DFT results

crystal	space group	method	average voltage for full Li extraction (PBEsol+U+V) [V]
VSnLiO₄	Imma, No. 74	PBEsol+U+V (each end's U and V by linear response)	4.28